First-principles data

When CdBe₄Se₅ (I4̄m2) is calculated with DFT (PBE), the volume per atom is 19.5 Å3/atom.
Experiment gives Bi2Se3 (tetradymite type, R-3m) a band gap of 0.28 eV. When orthorhombic bismuth selenide is calculated with HSE03, the calculated energy band gap is 1.39 eV.
We ran PET-OMAD-S (machine-learned potential) on Ag₂PbPAs (P4mm) and found that its lowest zone-center optical phonon frequency (negative if imaginary) is 41.31 1/cm.
When Ga2PAs (Pm) (+2.4% biaxial strain in the (010) plane) is calculated with GLLB-SC, the harmonic mean of the directional hole effective masses is 0.175 m0.
When AgO (silver(II) oxide) (P4₂/mmc) (+1.5% equibiaxial strain in (001)) is calculated with DFT (PBE), the near-Fermi-level density of states (DOS, window half-width ≈ 0.2 eV) is 0.442 states/eV per atom, the Fermi-surface average of vF is 3.617 10⁵ m/s, the total energy per atom referenced to zero strain is 2.138 meV per atom and the ⟨σ∥⟩ (tension positive) is 1.540 GPa.
When SbAsV₂O₈ (P1) is calculated with DFT (PBEsol), the mass density is 5.076 g/cm^3, the average nearest-neighbor distance is 1.790 Å, the length of lattice vector a is 5.028 Å, the lattice constant b is 5.168 Å, the c-axis length is 5.431 Å and the ⟨d⟩ from the V site to its 6 NNs is 1.926 Å.
When Ti₃Nb (Imm2) is calculated with DFT-LDA, the near-Fermi-level density of states (DOS, window half-width ≈ 0.2 eV) is 1.339 states/eV per atom and the Fermi-surface average of vF is 2.585 10⁵ m/s.
We ran PET-MAD-S 1.6+D3(BJ) (machine-learned potential) on Sn₄S₅Se₃ (P3m1) and found that its volume per atom is 24.1 Å3/atom.
We ran DFT (PBEsol) on SrLaCuO₄ (I4mm) (+3% (001) biaxial strain, out-of-plane dimension fixed) and found that its near-Fermi-level density of states (DOS, window half-width ≈ 0.2 eV) is 0.250 states/eV per atom, its total energy per atom referenced to zero strain is 20.03 meV per atom and its ⟨σ∥⟩ (tension positive) is 8.052 GPa.
When CdSnO2 (P4/mmm) is calculated with PET-OMat-S (machine-learned potential), the polycrystalline shear modulus in the Voigt-Reuss-Hill approximation is 36.04 GPa, the Young's modulus E in the Hill approximation is 97.49 GPa, the C11 is 153.9 GPa, the C12 is 88.90 GPa, the C13 is 85.13 GPa and the C33 is 166.3 GPa.
We ran MACE-MPA-0 (machine-learned potential) on PdNiGeSi (Pm) (uniaxial [100] strain of +1.6%) and found that its volume per atom is 14.2 Å3/atom.
When Al₄PAs₃ (Amm2) (+0.75% equibiaxial strain in (001)) is calculated with DFT (PBE), the longest center-to-vertex distance in the Al coordination polyhedron is 2.493 Å and the out-of-plane strain ε⊥ for the (001) orientation is -0.716 %.
When Na₆Cr₂O₈BrCl (P4mm) is calculated with PET-OMat-S (machine-learned potential), the volume per atom is 16.9 Å3/atom.
When Cd₄S₃Se (C2/m) is calculated with DFT (PBE), the volume per atom is 21.5 Å3/atom.
We ran PBEsol+U on HfZrO₄ (HZO) (P4̄m2) and found that its calculated energy band gap is 4.21 eV.
When L21 MoCo₂Ge is calculated with DFT (PBEsol) (remark: doubtful), the volume per atom is 12.3 Å3/atom.
We ran PET-OMAD-S (machine-learned potential) on Ta₃CN₂ (Amm2) and found that its volume per atom is 11.5 Å3/atom.
When BaSrCuO3 (Imm2) is calculated with DFT (PBE), the volume per atom is 16.4 Å3/atom.
We ran PET-OMat-S (machine-learned potential) on RhCo₄Ni (P3m1) (at p = 2 GPa) and found that its volume per atom is 11.4 Å3/atom.
When Pb₂ZrSnO₆ (Pmm2) is calculated with HSE06@PBE, the calculated energy band gap is 3.43 eV.
When CdZn5S6 (P3m1) (+3% biaxial strain in the (0001) plane) is calculated with DFT (PBE), the out-of-plane strain ε⊥ for the (0001) orientation is -1.772 %.
When FeBiBr (Pmn2₁) is calculated with DFT (PBEsol), the mass density is 8.623 g/cm^3, the average nearest-neighbor distance is 2.540 Å, the length of lattice vector a is 3.504 Å, the lattice constant b is 6.079 Å, the c-axis length is 6.232 Å and the ⟨d⟩ from the Br site to its 3 NNs is 2.493 Å.
We ran DFT (PBEsol) on ScInAlN₃ (Imm2) (uniaxial [001] strain of -1%) and found that its calculated direct band gap is 2.175 eV.
We ran DFT (PBE) on Ta₃Nb₃Si₂ (R32) and found that its near-Fermi-level density of states (DOS, window half-width ≈ 0.2 eV) is 1.190 states/eV per atom.
When HfTi₇Si₈ (Cm) (uniaxial [010] strain of -2.4%) is calculated with r2SCAN meta-GGA, the length of lattice vector a is 10.09 Å, the lattice constant b is 7.129 Å, the c-axis length is 6.636 Å, the mass density is 5.137 g/cm^3, the average nearest-neighbor distance is 2.467 Å and the minimum distance from Si to its nearest neighbors is 2.344 Å.
We ran r2SCAN meta-GGA on a sheet of MnBi2S4 and found that its electron affinity χ is 4.68 eV.
We ran r2SCAN meta-GGA on Ta3TiSi8 (C222) (+1.2% uniaxial strain along [010]) and found that its length of lattice vector a is 8.339 Å, its lattice constant b is 8.721 Å, its c-axis length is 4.760 Å, its mass density is 7.823 g/cm^3, its average nearest-neighbor distance is 2.548 Å and its minimum distance from Si to its nearest neighbors is 2.491 Å.
We ran DFT-LDA on Al₂NP (P3m1) (+6.75% shear deformation between [0001] and [11̄00]) (remark: without LO-TO splitting) and found that its maximum zone-center phonon frequency (no LO-TO splitting) is 655 1/cm.
We ran GFN1-xTB (tight binding) on Ti₄VCN₄ (R3m) and found that its volume per atom is 8.8 Å3/atom.
In experiments on ZnSnP2 (I-42d), the Debye temperature is 352 K (chalcopyrite). We ran r2SCAN meta-GGA on chalcopyrite zinc tin phosphide (I4̄2d) and found that its θD from elastic constants is 363.5 K.
We ran DFT-LDA on zinc-blende SnGe and found that its volume per atom is 27.8 Å3/atom.
We ran LAK on W2CrN3 (P-6m2) (at 4 GPa) and found that its near-Fermi-level density of states (DOS, window half-width ≈ 0.2 eV) is 0.672 states/eV per atom.